compound & symmetry & method & result \\
\hline
(111) Al1 Cu4 surface & P2$_{1}$3, #198 & the study of adsorption in BEEF-vdW (on RPBE's structures) & σ$_{BEEF}$-vdW(ΔE$_{ads}$(S)) 0.12 eV \\
Br1 Cl1 Li2 & P4/mmm, #123 & DFT-r2SCAN & density 2.87 g/cc; energy relative to the most stable decomposition products 19 meV/atom; cohesive energy (E$_{coh}$) 3.33 eV per atom \\
Ag1 O10 V4 & Cm, #8 & DFT-r2SCAN & shear modulus of elasticity 20 GPa; modulus of elasticity 56 GPa \\
CdInPSe & R3m & DD-r²SCANH with spin-orbit coupling & computed VBM–CBM gap 1.50 eV \\